First-principles data

tetragonal Mg5Pd4Sn (space group P4/mmm), (110) surface, 8.8 Å thick film by r²SCAN → surface energy σ 1.0 J/m2
monoclinic Sr2Pt2In (space group C2/c), (100) surface, 19.9 Å thick film by AM05 (remark: doubtful: it includes the strain energy of another functional's geometry) → surface energy σ 1.0 J/m2
rhombohedral BaIrRh2In4 (space group R-3m), (10-10) surface, 3.9 Å thick film by HSE (remark: doubtful: it includes the strain energy of another functional's geometry) → surface energy σ 1.0 J/m2
monoclinic Ba2CaB2S6 (space group C2/m), P-for-S substitution (site 1 of 2), 1 of 18 replaced by optB88-vdW → net spin magnetization integrated over the cell 1 μ_B, largest local magnetic moment (spin contribution) 0.315 μ_B
tetragonal TiWCu (space group P4/nmm) by HSE (remark: doubtful: it includes the strain energy of another functional's geometry) → enthalpy of formation -0.1 eV/atom
monoclinic In4Al2N3P3 (space group Cm), S-for-P substitution (next to 2 Al and 2 In), 1 of 9 replaced by GGA-PBEsol → DOS near EF (about ±0.4 eV) 0.085 states/eV per atom
MgIn4Ga4 (space group I4/mmm) by LDA (remark: doubtful) → DOS near EF (about ±0.2 eV) 0.372 states/eV per atom
tetragonal MgPt5Pd2 (space group I4/mmm), (100) surface, 5.8 Å thick film by BEEF-vdW → computed band gap 0.0 eV
orthorhombic MgNi2H3 (space group Cmce), (110) surface, 4.0 Å thick film by HSE → computed band gap 0.0 eV
cubic V6RhSi (space group Pm-3), As-for-Si substitution, 1 of 4 replaced by HSE → substitution energy 0.2 eV
Cr2NiB2 (space group P4/mbm), neutral Cr-on-Ni antisite, 40-atom cell, from the pure elements by r2SCAN+rVV10 → ΔEf -0.2 eV
trigonal ordered Sn0.5Ge0.5SSe (space group P3m1) by evGW@r2SCAN (remark: doubtful) → computed largest energy gap near the Fermi level 0.983 eV, computed E_gap (HOMO-LUMO) 0.983 eV
moganite (silicon(IV) oxide), H-for-O substitution (site 1 of 3), 1 of 24 replaced by HLE16 → net spin magnetization integrated over the cell 0.999 μ_B, largest local magnetic moment (spin contribution) 0.380 μ_B
B20 PtAl (space group P213), V substituting for Al, 1 in 32 by GGA-PBEsol → DOS near EF (about ±0.4 eV) 0.203 states/eV per atom
orthorhombic ordered MgSn0.5Ge0.5N2 (space group Pmn2_1) by HSE → computed largest energy gap near the Fermi level 2.784 eV, computed E_gap (HOMO-LUMO) 2.784 eV
orthorhombic digallium pentatelluride (Ga2Te5) (space group Cmc2_1), 2D form, 2-layer-thick film by HSE06+D3 → cleaving energy 0.2 J/m2
Ca3InGa, (001) film, about 8 Å thick ({110} on the underlying tetragonal axes), with Y for the outermost Ca by HSE (remark: doubtful) → DOS near EF (about ±0.2 eV) 0.749 states/eV per atom
monoclinic ordered Mg0.5Zn0.5S0.5Se0.5 (space group Pm) by PET-OMat-S (machine-learned potential) → enthalpy of formation -1.0 eV/atom
tetragonal CaSi3 (space group I4/mmm), Mg-for-Ca substitution (17-fold site), 1 of 16 replaced by r2SCAN+rVV10 → DOS near EF (about ±0.4 eV) 0.325 states/eV per atom
monoclinic HfPt2S2Se4 (space group C2/m) by SevenNet-l3i5+D3(BJ) (machine-learned potential) → lowest zone-center optical phonon frequency (negative if imaginary) 25.44 cm^-1
cubic polonium (Po) (space group Pm-3m), (311) surface, 11.9 Å thick film by r2SCAN+SOC → work function Φ 4.4 eV
Ba2CdPoO6 (space group Fm-3m), I substituting for Po, 1 in 4 by r²SCAN → computed largest energy gap near the Fermi level 0.858 eV, computed E_gap (HOMO-LUMO) 0.000 eV
rhombohedral Li2HCl (space group R-3m), (11-20) surface, 15.0 Å thick film by GGA-PBEsol → computed band gap 3.7 eV
tetragonal Ba4Rh2AgAuN2 (space group I4/mmm) by mBEEF → enthalpy of formation -0.6 eV/atom
cubic Zr3InB (space group Pm-3m), neutral missing Zr atom, 35 atoms/cell by HSE → DOS near EF (about ±0.4 eV) 0.428 states/eV per atom
rhombohedral NaCa3RuO6 (space group R-3c), Mn-for-Ru substitution, 1 of 4 replaced by r²SCAN (remark: not the ground state) → net spin magnetization integrated over the cell 11 μ_B, largest local magnetic moment (spin contribution) 2.613 μ_B
trigonal In3Au3PdSn2 (space group P3m1), Cd-for-Sn substitution (10-fold site), 1 of 8 replaced by r²SCAN → unit-cell parameter a 4.574 Å, c lattice constant 11.55 Å, average distance from the dopant site to its 10 nearest neighbors 3.115 Å, volume change per atom -0.607 %
monoclinic Ca2PbBr6 (space group C2/m), 2D form, 2-layer-thick film by rVV10 → average electron effective mass 0.74 m0
MgHgO2 (space group R-3m), Ag substituting for Hg, 1 in 13 by r²SCAN → net spin magnetization integrated over the cell 1 μ_B, largest local magnetic moment (spin contribution) 0.233 μ_B
SO3 (space group P21/c), Sb substituting for S, 1 in 8 by optB86b-vdW → net spin magnetization integrated over the cell 0.999 μ_B, largest local magnetic moment (spin contribution) 0.565 μ_B
orthorhombic YFeAl4 (space group Pmma) by r²SCAN → mean atomic volume 17 Å³ per atom
Ba3CaRu2O9 (space group P-3m1), Fe substituting for Ru, 25% Fe by HSEsol → DOS near EF (about ±0.4 eV) 0.000 states/eV per atom, net spin magnetization integrated over the cell 0.000 μ_B, largest local magnetic moment (spin contribution) 2.647 μ_B